DFT results

InZr6Sc3 [P21/m] by DFT-r2SCAN => largest atomic magnetic moment 0.43 μ_B, spontaneous magnetization 0.00 T, abs((N_↑ − N_↓)/(N_↑ + N_↓)) at EF 0.0 %, magnetic energy difference ΔE = E_other − EFM (lowest-energy other order) -1 meV per magnetic atom
GaZnGd [P63/mmc] by DFT-r2SCAN => largest atomic magnetic moment 7.20 μ_B, spontaneous magnetization 1.41 T, abs((N_↑ − N_↓)/(N_↑ + N_↓)) at EF 0.0 %, magnetic energy difference ΔE = E_other − EFM (lowest-energy other order) 11 meV per magnetic atom
Ca2MnO5H3 [P-1] by DFT-HSE06 => largest atomic magnetic moment 3.26 μ_B, spontaneous magnetization 0.00 T, magnetic energy difference ΔE = E_other − EFM (lowest-energy other order) -51 meV per magnetic atom
chromium trifluoride (CrF3) [Fd-3m] by DFT-r2SCAN => largest atomic magnetic moment 2.38 μ_B, spontaneous magnetization 0.00 T, magnetic energy difference ΔE = E_other − EFM (lowest-energy other order) -11 meV per magnetic atom; vs lab value: CrF3 (R-3c): ordered moment = 3 μB (for Cr, 4.2 K)
Al2Nb7O11 [P-3m1] by DFT-r2SCAN => largest atomic magnetic moment 0.33 μ_B, abs((N_↑ − N_↓)/(N_↑ + N_↓)) at EF 0.0 %
Eu2Si [Pnma] by DFT-r2SCAN => largest atomic magnetic moment 6.88 μ_B, spontaneous magnetization 1.86 T, abs((N_↑ − N_↓)/(N_↑ + N_↓)) at EF 100 %, magnetic energy difference ΔE = E_other − EFM (lowest-energy other order) 16 meV per magnetic atom
Os2RaO6 [Cmcm] by DFT-r2SCAN => largest atomic magnetic moment 0.89 μ_B, spontaneous magnetization 0.00 T, magnetic energy difference ΔE = E_other − EFM (lowest-energy other order) -148 meV per magnetic atom
Ni3K2F12 [R-3m] by r2SCAN+U (remark: the magnetic order is undecided) => largest atomic magnetic moment 1.69 μ_B, spontaneous magnetization 0.10 T, magnetic energy difference ΔE = E_other − EFM (lowest-energy other order) 0.0 meV per magnetic atom